Calculated properties

| crystal | symmetry | method | remark | mixing enthalpy with respect to I4/mmm Na3GaI4 and I4/mmm Li3GaI4 [meV per atom] |
|---|---|---|---|---|
| GaI4Li2Na | I4/mmm | HSE03 | doubtful: it includes the strain energy of another functional's geometry | 16.67 |